compound, symmetry, system, functional, strain energy per atom [meV/atom], shear stress τ [GPa]
SbAs, "R3m, No. 160", [11-20]–[0001] shear strain: +4.5%, SevenNet-l3i5 (machine-learned potential), 3.536, 0.949